DFT results

| Crystal | System | Functional | Remark | Energy relative to the wurtzite phase [meV per formula unit] |
|---|---|---|---|---|
| ZB Al0.75Sc0.25N containing 8.33% calcium and 8.33% zirconium (cation basis) | fully relaxed, single Al28Sc12Zr4Ca4N48 SQS | HSE06 on r2SCAN+rVV10 geometries | not checked against measurements | 130.4 |
| rs-AlN with 16.7 cation% Zn and 16.7 cation% Ge | fully relaxed, single Al32Zn8Ge8N48 SQS | r2SCAN+rVV10 | this method missed its lab check | 490.0 |
| rs-AlN with 12.5 cation% Li and 25 cation% Si | fully relaxed, single Al30Si12Li6N48 SQS | PBEsol | the same calculation in r2SCAN+rVV10 missed its lab check | 236.0 |
| zinc blende Al0.75Sc0.25N with Mg on 4.17% of the cation sites and Si on 4.17% of the cation sites | stress-free, one quasi-random Al32Sc12Si2Mg2N48 cell | r2SCAN+rVV10 | not checked against measurements | 111.9 |
| layered hexagonal Zn0.67Mg0.33O with In donors on 4.17% of the cation sublattice and compensating metal-site vacancies on 2.08% of it, flat layers imposed | fully relaxed, single Zn29Mg16In2O48 SQS | HSE06 on r2SCAN+rVV10 geometries | not checked against measurements | 38.3 |
| planar-constrained hexagonal h-GaN with 8.33% of the cations replaced by Zn and 8.33% by Ge | fully relaxed, single Ga40Zn4Ge4N48 SQS | HSE06 on r2SCAN+rVV10 geometries | not checked against measurements | 456.6 |
| rs-GaN with 4.17 cation% Sr and 4.17 cation% Ge | fully relaxed, single Ga44Sr2Ge2N48 SQS | r²SCAN | the same calculation in r2SCAN+rVV10 missed its lab check | 891.1 |
| planar-constrained hexagonal h-GaN with 6.25% of the cations replaced by Zn and 2.08% by W | fully relaxed, single Ga44Zn3WN48 SQS | PBEsol | not checked against measurements | 408.4 |